First-principles data

Within DFT-r2SCAN, Ba₇Nb₃O₁₅ in #1 is found to have a nearest-neighbour Nb–O distance of 1.85 Å and a nearest-neighbour Ba–O distance of 2.54 Å.
CsFeAsF₆ in #5 was studied in r2SCAN+U shifted to the HSE06 gap, where its direct absorption onset at α = 1 μm⁻¹ equals 5.51 eV, its calculated E_onset − E_g equals 1.43 eV, its direct absorption onset at α = 10 μm⁻¹ equals 6.08 eV, its optical absorption coefficient for vertical transitions at a wavelength of 589 nm equals 0.00 per μm and its ideal solar cell efficiency for a 0.5 μm thick absorber with direct absorption only equals 0.0 %.
Zn₂SiO₄ in #122 was studied in DFT-r2SCAN, where its bulk/shear modulus ratio equals 3.20, its longitudinal elastic wave velocity (v_l) equals 6.73 km s⁻¹, its transverse sound velocity equals 3.16 km s⁻¹, its Debye velocity equals 3.56 km s⁻¹, its Debye temperature equals 472 K and its glass limit of κ_lat equals 1.4 W/(m·K). Measurements on Zn2SiO4 (willemite, R-3) find a Debye temperature of 815 K (298 K, calorimetric, effective value from heat capacity at room temperature).
Within DFT-r2SCAN, SrMoN₃ in #1 is found to have a density of states effective mass for electrons of 2.1 m_e, an effective DOS N_c (T = 300 K) of 7.7e+19 per cm³, an energy of the next conduction band above the lowest one of 1.15 eV, a m_h* of 1.9 m_e, a hole DOS mass m_dh of 6.4 m_e and an effective valence band density of states (300 K) of 4.1e+20 per cm³.
K2Sr2NpO6 in C2/m was studied in r2SCAN+U, where its formation enthalpy equals -2.80 eV/atom.
Within DFT-r2SCAN, MgFe3Ru3P4 in P-6m2 is found to have a formation enthalpy of -0.52 eV/atom.
Within DFT-HSE06, K₄ZrO₄ in #2 is found to have a calculated energy band gap of 4.42 eV.
Within DFT-r2SCAN, Ta₆RhPt₅ in #71 is found to have a plasma energy of 5.98 eV, an rms electron group velocity at E_F of 6.38 ×10⁵ m/s, a ρ_0λ product of 9.53 ×10⁻¹⁶ Ω m², a minimum plasma energy ħω_p of 5.76 eV, a largest principal plasma frequency of 6.13 eV and a resistivity × MFP along the best axis of 9.06 ×10⁻¹⁶ Ω m².
Lu2MgFeO6 in P-1 was studied in r2SCAN+U, where its V/N equals 11.0 A^3/atom.
Within r2SCAN+rVV10, BiRh2Te2 in P63/mmc is found to have an imaginary part of the interband dielectric function at 0.5 eV of 43, an imaginary part of the interband dielectric function at 0.75 eV of 50, an imaginary part of the interband dielectric function at 1 eV of 46, an imaginary part of the interband dielectric function at 1.25 eV of 40, an imaginary part of the interband dielectric function at 1.5 eV of 27 and an imaginary part of the interband dielectric function at 2 eV of 20.
Within DFT-r2SCAN, Ti(AsO₄)F in #15 is found to have a V/N of 12.8 A^3/atom.
ScMnP in #189 was studied in DFT-r2SCAN, where its real part of the dielectric function at 633 nm equals 4.2 and its dielectric loss factor ε″ at 633 nm wavelength equals 19.
Within r2SCAN + SOC, CsHgHF6 in Cm is found to have a spin splitting ΔE_VB of 0.00 meV, a spin-splitting parameter α of the valence band of 0.12 eV Å and a conduction-band spin splitting of 0.00 meV.
CsMgAsS₃ in #11 was studied in r2SCAN+rVV10, where its V/N equals 27.6 A^3/atom.
HfMn₄Ga in #216 was studied in DFT-r2SCAN, where its elastic constant C11 equals 155 GPa, its elastic constant C12 equals 46.0 GPa and its elastic constant C44 equals 77.3 GPa.
Within DFT-r2SCAN, V₃NiP₄ in #6 is found to have a density of states at the Fermi level of 0.34 per eV per atom.